Simulation summary

At the DFT-r2SCAN level, Pt₈In₂P (P4/mmm) shows a Pt 5d orbital occupancy per atom of 9.0, a centroid of the occupied Pt 5d PDOS (EF = 0) of -3.27 eV, an In 5s orbital occupancy per atom of 1.1, a centroid of the occupied In 5s PDOS (EF = 0) of -6.60 eV, an In 5p orbital occupancy per atom of 2.1 and a centroid of the occupied In 5p PDOS (EF = 0) of -4.68 eV.